When CH3 adlayer on the Ir(100) surface (1.19 nm² cell) is calculated with rev-vdW-DF2 (remark: at best metastable in rev-vdW-DF2; a forced packing, past saturation), the work function (13.4 per nm²) is 4.48 eV and the mean Bader charge per adsorbate (13.4 per nm²) is -0.13 e.
We ran RPBE//rev-vdW-DF2 on the elementary step Si3H8* → SiH3SiH2SiH2* + H* on CoSi(100) (Co/Si termination) precovered with 1.9 cyclopentadienyl (Cp) per nm² (1.56 nm² cell) (remark: not checked against measurements; an adsorbate has partly split; an adsorbed state may be short-lived; it may split as it lands) and found that its reaction energy (each species adsorbed separately) is -0.43 eV.
When an In atom (bonded to 6 O; to 5 O without the defect; 3.07 Å from the defect) at an O vacancy holding one H (charge +1; as H on metal; the missing O was bonded to 4 In; nearest metals In at 2.1 Å, In at 2.3 Å, In at 2.3 Å, In at 2.5 Å and In at 3.1 Å) in amorphous mixed oxide of indium, gallium and zinc in the atomic proportions 3:1:1 is calculated with HSE06 on r2SCAN geometries (remark: such values missed their lab check, which had only other elements; a learned potential made the glass), the quadrupole coupling C_Q of ¹¹⁵In is 223 MHz.
When the band of the symmetric Ru-F stretch of F bonded to three Ru (one mode per cell) at the reacting site before the step F* + SiF3* → SiF4 (earlier: SiF4 dissociates at its bond to F) on Ru(0001) with no preadsorbed species (1.0 nm² cell) is calculated with DFT-PBEsol, the mean length of the stretching bonds is 2.235 Å.
When the reactant complex of the gas-phase protolysis MoO2(acac)2 + H2O2 → MoO2(acac)(OOH) + Hacac (singlet; Hacac: acetylacetone (enol), acac: acetylacetonate) is calculated with r2SCAN-D4//ωB97X-D3(BJ) (remark: not checked against measurements), the enthalpy at 298 K relative to the separated reactants is -45.1 kJ/mol.
When an O atom (bonded to 3 Zr at 2.03 to 2.27 Å; 1.7 Å from the defect's centre; 2.6 Å into the amorphous ZrO2 from the interface) at an O vacancy (charge 0; 4.1 Å into the amorphous ZrO2 from the interface) in a stack of amorphous ZrO2/amorphous Al2O3 heterostructure is calculated with HSE06 ΔSCF (remark: atoms' shifts narrowly missed their lab check; one small model of the interface; includes a wider rearrangement of the stack), the core-level O 1s binding-energy shift (relative to the same atom without the defect) is -0.04 eV.
When gaseous Hf(NH2)(NMe2)2 (name: amidobis(dimethylamido)hafnium) is calculated with G0W0@ωB97X-D3(BJ)//ωB97X-D3(BJ) (remark: not checked against measurements), the binding energy of occupied level 19 (counted from the highest, with levels of like energy grouped) is 27.0 eV, the binding energy of occupied level 20 (counted from the highest, with levels of like energy grouped) is 39.0 eV and the binding energy of occupied level 21 (counted from the highest, with levels of like energy grouped) is 39.4 eV.
We ran r2SCAN+rVV10 on polar orthorhombic (Pca21) HfO2 with Ho on 12.5% of the cation sites and compensating vacancies on 3.12% of the O sites (stress-free, one quasi-random Hf28Ho4O62 cell, uniform polarization reversal through the tetragonal structure) (remark: this method missed its lab check; real films switch at far lower fields) and found that its intrinsic coercive field from the path's steepest slope (forward) is 9.8 MV/cm and its intrinsic coercive field from the path's steepest slope (backward) is 2.9 MV/cm.
We ran r2SCAN with semicore states on a Ga atom (bonded to 4 O at 1.86 to 1.89 Å) (the higher in coupling of 2 such) in amorphous indium gallium oxide with an atomic In:Ga ratio of 1:1 (defect-free, quenched sample 5) (remark: such values missed their lab check; a learned potential made the glass) and found that its quadrupole coupling C_Q of ⁷¹Ga is -12.4 MHz.
We ran PBEsol ΔSCF on r2SCAN+rVV10 geometries on a C atom (bonded to 3 H and Si, and to Si of the surface) of intact adsorbed SiMe4 on clean (0001) surface of β-Si3N4 (coverage 0.67 per nm²) (remark: its lab check passed, but had no case like this; the surface is metastable, as it has a lower form; at best metastable, as a reacted form is lower) and found that its core-level C 1s binding energy (from the vacuum level of the adsorbate-free surface, calibrated to one measured line) is 290.40 eV.
We ran ωB97M-V/SMD//B3LYP-D4 on Si–Ge bond oxidation by peracetic acid in water (Si(GeH3)(SiH3)(OH)–GeH3 cluster model of SiGe) (3 further explicit waters, etchant at 1 mol/L, multistep oxidation) (remark: this method missed its lab check) and found that its Gibbs energy of the reactant complex relative to the separated reactants (25 °C) is 19.0 kJ/mol, its Gibbs energy of the first transition state relative to the separated reactants (Si-O forms and 2 H transfers, 25 °C) is 78.4 kJ/mol, its Gibbs energy of the intermediate relative to the separated reactants (adduct, 25 °C) is 74.1 kJ/mol and its Gibbs energy of the second transition state relative to the separated reactants (Ge-O forms, Si-Ge breaks and O-O breaks, 25 °C) is 87.5 kJ/mol.
When the reaction Si2Cl6* → 2 SiCl3* on Ni/Si-terminated NiSi(111) precovered with 2.6 PF3 per nm² (1.16 nm² cell) is calculated with RPBE//rev-vdW-DF2 (remark: only an estimate, as no saddle converged; the clean surface's value is doubtful; further bonds break past the saddle; it binds differently on the clean surface), the energy of the transition state less that on the clean surface, both relative to the gas is 1.90 eV.
When an O atom (of a hydroxyl; neighbours Ga at 1.98 Å (which has 5 O), In at 2.16 Å (6 O), In at 2.51 Å (7 O); H at 1.002 Å; 1.0 Å from the defect) at interstitial H (charge +1; as a hydroxyl; nearest metals Ga at 2.3 Å, Ga at 2.4 Å, In at 2.5 Å, Ga at 3.0 Å and In at 3.0 Å) in amorphous indium gallium oxide with an atomic In:Ga ratio of 1:2 is calculated with r2SCAN with half a core hole (remark: such values missed their lab check; a learned potential made the glass), the shift of the onset of the O K-edge absorption (relative to the same atom without the defect) is 1.74 eV and the shift of the centroid of the O K-edge absorption (relative to the same atom without the defect) is 1.42 eV.
We ran r2SCAN+rVV10 on the reaction O-SiH2Me* + H2O → O-SiHMe(OH)* + H2 (co-reactant's ligand exchange; following O-H* + SiH3Me → O-SiH2Me* + H2; the grafted Si is bonded to one O of the surface) on (101)-oriented alpha-cristobalite SiO2 with a silanol number of 4.9 OH/nm2 (all single silanols) (1.63 nm² cell) and found that its lower bound on the transition state's imaginary frequency is 766 cm-1.
When the reaction AlH3(N(CH3)3)* → AlH2(N(CH3)3)* + H* on Al/Ni-terminated NiAl(110) precovered with 2.1 PF3 per nm² (0.94 nm² cell) is calculated with optB88-vdW//rev-vdW-DF2 (remark: the same calculation in rev-vdW-DF2 missed its lab check on clean surfaces' barriers), the activation barrier from the adsorbed reactant is 0.11 eV, the energy of the transition state relative to the gas-phase reactant is -1.97 eV and the energy of the transition state less that on the clean surface, both relative to the gas is -0.26 eV.
We ran DFT-r2SCAN on an O atom (bonded to 3 Ga; 3.48 Å from the defect) at an O vacancy (charge +2; the missing O was bonded to 3 Ga; nearest metals Ga at 2.0 Å, Ga at 2.1 Å, Ga at 2.7 Å, Ga at 2.9 Å and Ga at 3.3 Å) in amorphous gallium zinc oxide with an atomic Ga:Zn ratio of 5:1 (remark: such values missed their lab check; a learned potential made the glass; includes a lasting rearrangement of the glass) and found that its quadrupole coupling C_Q of ¹⁷O is 3.82 MHz and its field-gradient asymmetry η is 0.62.
We ran r2SCAN-D4//ωB97X-D3(BJ) on gaseous Ni(allyl)(hfac) (name: (allyl)(hexafluoroacetylacetonato)nickel) (remark: not checked against measurements; the double hybrid and the other functionals disagree; this method's vertical and adiabatic electronic energies are in an impossible order, so at least one is poor) and found that its vertical ionization energy is 8.19 eV.
We ran r2SCAN+rVV10 on the band of the skeletal bend at N bonded to two C and Si (the highest in wavenumber of 3 such; one mode per cell) at the reacting site before the step O-SiH2(NEt2)* + H2O → O-SiH2(OH)* + HNEt2 (earlier: SiH2(NEt2)2 binds at O-H and loses NEt2 as HNEt2) on a-InGaZnO4 (6.9 OH/nm²) (1.2 nm² cell) (remark: not checked against measurements; one small patch, and a learned potential made the glass) and found that its infrared intensity (per cell, field normal to the surface) is 0.2 km/mol.
When randomly distributed S_W substitutional defects in W (tungsten) (Im-3m) (6.0 per 100 lattice sites) is calculated with DFT-PBEsol (remark: not fully relaxed), the density of states at the Fermi level is 0.47 states/(eV atom).
We ran rev-vdW-DF2 on a 3-atom W cluster on Si(100)-(2×1), with one H on each dimer atom (lowest form found, including any reaction with the surface) (remark: the same calculation in r2SCAN+rVV10 missed its lab check; an atom lies within the surface; includes the cost of raising sunken adatoms to the surface; it reacts with the surface, and a lower structure may well be missing) and found that its binding energy per atom against isolated adatoms (positive if bound) is 0.99 eV.
When the Li–Al complex (Li_Zn–Al_Zn) in zinc-blende ZnSe (F-43m) (charge 0, Cs symmetry) is calculated with PBEsol at r2SCAN's lattice, the mean distance from Li to 4 Se neighbours (for the defect's Li, 64-site cell, one k-point) is 2.479 Å and the mean distance from Al to 4 Se neighbours (for the defect's Al, 64-site cell, one k-point) is 2.424 Å.
When the etch reaction PdCl2(s) + THF(g) → PdCl2(THF)(g) of bulk solid PdCl2 (Pnnm) is calculated with rev-vdW-DF2//r2SCAN+rVV10 (remark: only r2SCAN+rVV10 has a lab check's verdict), the overall reaction energy per atom removed is 1.50 eV.
When I-doped ZnTe (F-43m, 6.25% of Te sites substituted, 1.1×10²¹ cm⁻³) (periodic array of neutral dopants, at the undoped r2SCAN+rVV10 lattice, no spin-orbit coupling) is calculated with TASK on r2SCAN geometries (remark: not checked against measurements), the shift of the valence band edge on doping (aligned at the host's cores) is -0.113 eV, the spectral weight kept by the valence band edge is 96 %, the share of the valence band edge on I is 1.9 %, the shift of the conduction band edge on doping (aligned at the host's cores) is -0.110 eV, the spectral weight kept by the conduction band edge is 99 % and the share of the conduction band edge on I is 2.5 %.
When the H–vacancy complex (H_i–Vac_Mo) in 2H-molybdenum(IV) sulfide (2H polytype, at the measured lattice, charge -3, Cs symmetry, local vibrational mode: the 2nd highest of 3, a bend or wag of H across its bond to S) is calculated with DFT-HSE06 (remark: the structure may be metastable in r2SCAN), the harmonic wavenumber is 683 cm-1.
When interstitial N (N_i) in bixbyite indium sesquioxide (Ia-3) (charge +3, no free-carrier scattering, 1e20 defects/cm³) is calculated with PBEsol (partly with r2SCAN force constants) + T-matrix and Boltzmann transport (remark: the same calculation in r2SCAN missed its lab check on dopants that give free carriers; the defect's scattering is probably a little low; rough, as an atom is too loosely held to be harmonic), the lattice thermal conductivity at 200 K is 12.9 W/(m K), the lattice thermal conductivity at 400 K is 6.99 W/(m K) and the lattice thermal conductivity at 600 K is 5.05 W/(m K).
When one impact of a neutral 25 eV Ar atom on NH2/NH3 (3:1) on AlN(0001), one ligand per top Al atom (incident along the normal, on a line that passes 0.88 Å from H 0.5 Å above the top and 0.77 Å from H 0.3 Å above the top, slab at 0 K, at the moment of the greatest force on the projectile) is calculated with r2SCAN molecular dynamics (remark: the total energy wasn't well conserved; one trajectory, not a mean), the kinetic energy of the projectile is 11.19 eV.
When the pre-reaction complex of the gas-phase protolysis WO(OH)2Cl2 + H2O → WO(OH)3Cl + HCl (singlet) is calculated with r2SCAN-D4//ωB97X-D3(BJ) (remark: not checked against measurements), the enthalpy at 298 K relative to the separated reactants is -50.3 kJ/mol.
We ran LAK on r2SCAN geometries on an O atom (neighbours Ga at 1.90 Å (which has 4 O), Ga at 1.91 Å (4 O), Zn at 1.95 Å (4 O), Zn at 2.27 Å (4 O); 1.59 Å from the defect) at an O vacancy (charge +2; the missing O was bonded to 1 In, 1 Ga and 2 Zn; nearest metals Zn at 2.1 Å, Zn at 2.3 Å, Ga at 2.3 Å, In at 2.6 Å and Ga at 2.9 Å) in amorphous mixed oxide of indium, gallium and zinc in the atomic proportions 1:1:4 (remark: such values missed their lab check; a learned potential made the glass) and found that its quadrupole coupling C_Q of ¹⁷O is -2.40 MHz and its field-gradient asymmetry η is 0.81.
We ran optB86b-vdW on r2SCAN geometries on interstitial Au (Au_i) in TiSi2 (titanium disilicide) (Cmcm) (remark: not checked against measurements) and found that its solution energy (against bulk Au) is 3.90 eV.
When a Br atom (in Br4Ti; bonded to Ti, and to Mo of the surface; one of 2 alike) of reacted TiBr4 (split into Br2Ti (on Mo) and 2 × Br (on Mo)) on bare Mo(110) (coverage 0.89 per nm²) is calculated with r2SCAN on r2SCAN+rVV10 geometries (remark: other products may be lower), the Bader charge of Br (ground state) is -0.61 e, the Bader charge of Br (with the core hole, counting its charge) is -0.05 e and the adsorbate's gain of Bader electrons with the core hole (which overstates the charge transfer) is 0.65.
When the reaction B(C2H5)2* → BC2H5* + H* + C2H4(g) (β-hydride elimination; the group's β H atom goes to a surface Ge atom that is three or more bonds from its site) at the two atoms of one dimer (Ge-B(C2H5)2 and Ge-H) on otherwise clean Si(001)-2×1, with its top layer of Ge (2.36 nm² cell) is calculated with rev-vdW-DF2//r2SCAN+rVV10 (remark: not checked against measurements), the reaction energy (to the separated products) is 2.29 eV.
We ran rev-vdW-DF2 on r2SCAN+rVV10 geometries on one triplet O2 molecule in borosilicate glass with an atomic ratio B:Si = 4:15 (modeled as Si30B8O72) (at one cell's bottleneck, in a ring of 6 Si, 2 B and 8 O atoms, centred 2.21 Å from the nearest atom of the undisturbed glass, closest contact O to O 2.47 Å) (remark: not checked against measurements; the glass is a bond-switching model; the search can miss sites where the gas takes an electron or reacts) and found that its barrier to permeation (highest point of the easiest path through the glass, relative to the free gas) is 0.58 eV and its barrier to diffusion (highest point of the easiest path through the glass, relative to the lowest site) is 0.83 eV.